First-principles data

H1 Lu1 O1 [No. 166] | DFT-PBEsol (remark: without LO-TO splitting) | highest Γ-point phonon frequency 1184 cm^-1
Au1 Br1 Cu1 I1 [No. 156] | WC (remark: without LO-TO splitting) | highest Γ-point phonon frequency 183 cm^-1
Ti-Cu-Al compound Ti5Cu4Al [No. 123] | MACE-MPA-0 (machine-learned potential) (remark: without LO-TO splitting) | highest Γ-point phonon frequency 305 cm^-1
scandium gallium nitride Sc3GaN4 [No. 187] | DFT-PBEsol (remark: without LO-TO splitting) | highest Γ-point phonon frequency 654 cm^-1